DFT results

Task: estimate the PBE0-D3(BJ)//ωB97X-D3(BJ) result for gaseous Ta(O)H2 (name: dihydridooxotantalum) (remark: not checked against measurements).
Answer: ionisation energy (vertical) 8.55 eV, adiabatic ionization potential 8.18 eV and E(neutral) − E(anion) with both at the neutral equilibrium geometry 1.01 eV

Task: estimate the ωB97M-V//ωB97X-D3(BJ) result for gaseous SiH2(nBu) (name: butyldihydridosilicon) (remark: not checked against measurements).
Answer: ionisation energy (vertical) 7.74 eV, adiabatic ionization potential 6.52 eV, E(neutral) − E(anion) with both at the neutral equilibrium geometry 0.66 eV and vertical photodetachment energy of the anion 1.76 eV